Simulation summary

monoclinic HfO$_2$, $\mathrm{Cu_{Hf}}$, spin state with total moment 1 μB for defect charge 0 and 2 μB for defect charge -1, metastable form of the defect at charge -1
functional: HISS
remark: the same atoms are lower as another defect; such values missed their lab check
E$_{em}$^vert (e⁻ capture, initial q = 0): 3.76 eV
vertical electron photoionization energy of the defect in charge state -1: 6.32 eV